Calculations on TiWCl6 (space group P-31m, trigonal) with r²SCAN+U+rVV10 yield an E_f of -1.5 eV atom⁻¹.
With r²SCAN, we obtain for K7GaSbP (space group C2/m) an E_f of -0.3 eV atom⁻¹.
Calculations on Ti8Ta5N15 (space group P-1, triclinic) with r²SCAN yield an E_f of -1.6 eV atom⁻¹.
Calculations on TmTa5B12 (space group P2/m, monoclinic) with r²SCAN yield an E_f of -0.7 eV atom⁻¹.
With r²SCAN, we obtain for V5C2 (space group C2/c, monoclinic) an E_f of -0.4 eV atom⁻¹.
Calculations on LaAgSn2(P2S6)2 (space group P1, triclinic) with r²SCAN yield an E_f of -0.6 eV atom⁻¹.
Calculations on NaAlSn5 (space group Cmc21) with r²SCAN+rVV10 yield an E_f of -0.1 eV atom⁻¹.
With r²SCAN, we obtain for Mg3AlO2 (space group P63/mmc) an E_f of -1.9 eV atom⁻¹.